When the (100) surface of PtNiGeSi (P21) (9.7 Å film) is calculated with PET-OMat-S (machine-learned potential), the surface energy is 0.69 J/m2.
We ran LDA on the (1 0 0) Ga3P2As surface (I-4m2, No. 119) (7.8 Å film) (remark: doubtful: it includes the strain energy of another functional's geometry) and found that its surface energy is 0.91 J/m2.
We ran PBE on the (1 0 0) ordered W0.5Mo0.5Si2 surface (C2/m, No. 12) (7.8 Å film) (remark: doubtful: it includes the strain energy of another functional's geometry) and found that its surface energy is 2.41 J/m2.
We ran PBEsol on the (10-10) AlN surface (13.5 Å film) and found that its surface energy is 2.31 J/m2.